At the DFT (r2SCAN) level, Cl_W substitutional defect at the coincidence-site interface of tetragonal-phase WSi2(110) and Ti-terminated TiN(111) (substituting on the most open W site, one solute atom per 0.71 nm², matched at 4:9 surface cells, rotated by 0.2°, TiN strained by 1.2% and 0.4%) (remark: not checked against measurements; an idealized interface, with no sites tried inside the TiN) shows an impurity segregation energy with respect to a substitutional lattice site in bulk WSi2 (negative if bound) of -3.44 eV.
According to RPBE, C11b WSi2 with Cu substituted on W sites at the (103)[010] symmetric tilt grain boundary (one solute atom per 1.00 nm²) (remark: not checked against measurements) has a segregation energy at the most stable site, relative to a substitutional site in bulk WSi2 (negative = favorable segregation) of -0.80 eV.
According to RPBE, Cl substituting for Si at the coincidence interface of tetragonal WSi2(110) with Si-terminated 3C-SiC(111) (one solute atom per 0.71 nm², matched at 4:9 surface cells, rotated by 0.2°, SiC strained by -1.7% and -2.5%) (remark: not checked against measurements; an idealized interface, with no sites tried inside the SiC) has a segregation energy at the most stable site, relative to a substitutional site in bulk WSi2 (negative = favorable segregation) of -3.08 eV.
At the DFT (r2SCAN) level, S substituting for Si at the tetragonal WSi2(110)/Ta-terminated WC-type TaN(0001) coincidence interface (substituting on the most open Si site, one solute atom per 0.71 nm², matched at 4:9 surface cells, rotated by 0.2°, TaN strained by 3.1% and 2.3%) (remark: not checked against measurements; an idealized interface, with no sites tried inside the TaN) shows an impurity segregation energy with respect to a substitutional lattice site in bulk WSi2 (negative if bound) of -0.61 eV.